Calculated properties

crystal, symmetry, case, method, remark, result, experiment
ReAuGa2, Pmma, -, DFT (PBEsol), -, density of states within about 0.4 eV of the Fermi level 0.456 states/eV per atom, -
MgCd3ZnTe5(11-20) surface, "R3m, rhombohedral", thickness t = 9.0 Å, DFT-LDA, -, computed band gap 1.7 eV, -
HfRh3Ge2(10-10) surface, "P63/mmc, hexagonal", thickness t = 7.3 Å, HSE06 hybrid DFT, doubtful: it includes the strain energy of another functional's geometry, surface energy 2.1 J/m², -
KMnTe2, I-4m2, "(100) surface, 6.4 Å film", DFT (PBEsol), -, computed band gap 0.0 eV, -
Na3BrI2(100) surface, "Immm, orthorhombic", thickness t = 11.0 Å, HSEsol, -, computed band gap 4.2 eV, -
ordered TaSe1.25S0.75, "Cm, monoclinic", -, SCAN+rVV10, -, volume 22 Å³ per atom, -
C15 TiCo2, -, "gallium incorporated on the titanium sublattice, sublattice concentration 1/8", r2SCAN meta-GGA, -, lattice constant a 6.569 Å; mean distance from the doped site to its 16 nearest neighbours 2.745 Å; change in volume per atom -0.427 %, -
Mg2CdZn2Se5(100) surface, "Imm2, orthorhombic", thickness t = 4.1 Å, DFT (PBEsol), -, surface energy 0.4 J/m², -
HfNb3CN2, C2, "B substituting for C, 1 in 5", DFT (PBEsol), -, substitution energy 0.6 eV, -
SrY4Se5, "R-3m, rhombohedral", "lutetium incorporated on the yttrium sublattice (site 2 of 2), Lu doping level: 25%", r2SCAN meta-GGA, -, lattice constant a 4.117 Å; lattice constant c 50.35 Å; mean distance from the doped site to its 6 nearest neighbours 2.835 Å; change in volume per atom -1.606 %, -
NiRe2O8, "P-3m1, trigonal", -, r²SCAN+rVV10, -, lattice constant a 5.643 Å, "a = 5.669, c = 6.144 Å (trigonal)"
La2ScRh4P3, "P-4m2, tetragonal", "arsenic incorporated on the phosphorus sublattice (8-fold site), sublattice concentration 1/12", HSE06 hybrid DFT, -, density of states within about 0.4 eV of the Fermi level 0.356 states/eV per atom, -
BaCrS3, "P63/mmc, hexagonal", "antimony incorporated on the chromium sublattice, sublattice concentration 1/6", r2SCAN meta-GGA, -, density of states within about 0.4 eV of the Fermi level 0.448 states/eV per atom; spin polarisation near the Fermi level 65.02 %; net spin moment of the cell 11.16 μB; largest spin moment on one atom 2.477 μB, -
Co2PdNi2, R-3m, -, TM, -, net magnetic moment 1.0 μB per atom, -
CaTiF6, Fm-3m, -, HSE12s, -, computed smallest direct gap 7.668 eV, -
Cr3Si-type Mo3Pt, -, "lithium incorporated on the molybdenum sublattice, sublattice concentration 1/24", r2SCAN meta-GGA, -, density of states within about 0.4 eV of the Fermi level 0.940 states/eV per atom, -